Simulation summary

When Ga4Al2AsSb5 in C2 (-1% biaxial strain in the (001) plane) is calculated with GGA-PBEsol, the directionally averaged hole effective mass (harmonic mean) is 0.092 m0, the ΔE vs. the undeformed cell is 1.979 meV/atom and the average in-plane normal stress (+ tensile, − compressive) is -1.059 GPa.